First-principles data

## 4H-SiC, B–Be complex (BSi–BeSi), 4H polytype, charge -1, on the Si site with 4 C at 1.89 to 1.90 Å, atom: Be with 3 C at 1.80 Å, part of the defect
HSE06 ΔSCF on r²SCAN geometries results
remark: such values missed their lab check, which had only other elements
Be 1s core-level binding energy shift relative to substitutional Be on the Si site in charge state -2: 1.10 eV

## wurtzite BeO (space group P63mc, #186), F-on-O substitution (FO), charge -1, atom: Be with 3 O at 1.65 to 1.67 Å and 3 Be at 2.06 to 2.17 Å, 2.8 Å from the defect
PBEsol ΔSCF on r²SCAN geometries results
remark: such values missed their lab check, which had only other elements
E_B(Be 1s) − E_B(Be 1s, perfect crystal): -1.96 eV